Computed values

With r2SCAN meta-GGA, we obtain for Mg4PtBi (space group C2/c) a volume of 23.1 Å³/atom.
Calculations on CeRb2O3 (space group C2/m) with r2SCAN meta-GGA yield a volume of 19.2 Å³/atom.